Computed values

At the MVS level, Co$_{3}$Rh$_{2}$ (I4/mmm) shows a N(E) within ~0.2 eV of E$_{F}$ of 1.096 states/eV per atom, an electron spin polarization in an energy window around E$_{F}$ of -48.60 % and a largest local spin magnetic moment μ$_{spin}$ of 2.019 Bohr magnetons.
According to DFT-r2SCAN, WPt4 (I4/m) (+2.4% biaxial strain in the (110) plane) has a N(E) within ~0.2 eV of E$_{F}$ of 0.823 states/eV per atom, an elastic strain energy of 20.73 meV atom⁻¹ and an average in-plane stress (σ$_{xx}$ + σ$_{yy}$)/2 (tensile > 0) of 8.777 GPa.
At the WC level, Al$_{2}$CoGa (Cmcm) shows a N(E) within ~0.2 eV of E$_{F}$ of 0.385 states/eV per atom.
According to DFT-r2SCAN, AlAs$_{2}$In$_{2}$Sb (P-3m1) (at the lattice parameters of In$_{2}$AlP$_{2}$Sb) has a N(E) within ~0.2 eV of E$_{F}$ of 0.373 states/eV per atom.
According to DFT-HSE06, NiSiZr (P-62m) has a N(E) within ~0.2 eV of E$_{F}$ of 0.307 states/eV per atom.
According to vdW-DF3-opt1, CuSnSr (P6$_{3}$/mmc) has a N(E) within ~0.2 eV of E$_{F}$ of 0.949 states/eV per atom.
At the LAK level, RuScSn$_{5}$ (P4/mmm) shows a N(E) within ~0.2 eV of E$_{F}$ of 0.468 states/eV per atom.
According to LAK, ZrTi2PdSi4 (Pm) has a N(E) within ~0.2 eV of E$_{F}$ of 0.404 states/eV per atom.
According to DFT-HSE06, Cu$_{2}$Ga$_{4}$VZr (P4mm) (+3% axial strain along [100] at fixed cross-section) has a N(E) within ~0.2 eV of E$_{F}$ of 0.397 states/eV per atom, an elastic strain energy of 8.197 meV atom⁻¹ and a σ (uniaxial, tension positive) of 5.552 GPa.
At the DFT-r2SCAN level, Ca$_{4}$Mn$_{3}$Zn (Pmm2) shows a N(E) within ~0.2 eV of E$_{F}$ of 0.816 states/eV per atom, an electron spin polarization in an energy window around E$_{F}$ of -24.15 % and a largest local spin magnetic moment μ$_{spin}$ of 4.116 Bohr magnetons.
According to WC, Ga$_{7}$In$_{2}$ (P-31m) (remark: doubtful) has a N(E) within ~0.2 eV of E$_{F}$ of 0.333 states/eV per atom.
At the WC level, BIr (P-6m2) shows a N(E) within ~0.2 eV of E$_{F}$ of 0.406 states/eV per atom and an average Fermi velocity of 4.411 10⁵ m/s.
According to DFT-HSE06, Cd$_{3}$Se$_{3}$SnTe (Amm2) has a N(E) within ~0.2 eV of E$_{F}$ of 0.112 states/eV per atom.
At the DFT (LDA) level, Hf2Ni3CuAl2 (P3m1) (at 6 GPa) shows a N(E) within ~0.2 eV of E$_{F}$ of 0.442 states/eV per atom.
At the DFT-PBEsol level, CrNV$_{2}$ (P6$_{3}$/mmc) (at the lattice parameters of Ti$_{2}$CrN) shows a N(E) within ~0.2 eV of E$_{F}$ of 0.983 states/eV per atom, an electron spin polarization in an energy window around E$_{F}$ of -12.96 % and a largest local spin magnetic moment μ$_{spin}$ of 1.894 Bohr magnetons.
According to DFT (LDA), TiSe2 (R3m) has a N(E) within ~0.2 eV of E$_{F}$ of 0.639 states/eV per atom and an average Fermi velocity of 1.818 10⁵ m/s.
According to DFT-r2SCAN, Cu$_{3}$Ni (P6$_{3}$/mmc) has a N(E) within ~0.2 eV of E$_{F}$ of 0.457 states/eV per atom.
At the DFT-PBEsol level, Cu$_{2}$HgPbS$_{2}$Te$_{2}$ (Fmm2) (at the lattice parameters of Cu$_{2}$HgGeS$_{2}$Te$_{2}$) shows a N(E) within ~0.2 eV of E$_{F}$ of 0.210 states/eV per atom.
At the DFT (LDA) level, HfNbF6 (Fm-3m) shows a N(E) within ~0.2 eV of E$_{F}$ of 1.260 states/eV per atom.
According to DFT-HSE06, C$_{2}$TaW (Imm2) (at the lattice parameters of TaWN$_{2}$) has a N(E) within ~0.2 eV of E$_{F}$ of 0.504 states/eV per atom.
According to DFT-r2SCAN, Ge$_{2}$HfNi$_{2}$Si$_{2}$Zr$_{3}$ (Cm) (at 2.5 gigapascals) has a N(E) within ~0.2 eV of E$_{F}$ of 0.539 states/eV per atom.
At the DFT (LDA) level, Sc$_{4}$SeTe$_{3}$ (Cmmm) (+2.4% axial strain along [100] at fixed cross-section) shows a N(E) within ~0.2 eV of E$_{F}$ of 0.691 states/eV per atom.
According to optB88-vdW, AlTi$_{5}$Zn$_{2}$ (I4/mmm) has a N(E) within ~0.2 eV of E$_{F}$ of 1.056 states/eV per atom.
At the BLYP level, Au$_{4}$Ge$_{3}$La (P4/mmm) shows a N(E) within ~0.2 eV of E$_{F}$ of 0.414 states/eV per atom.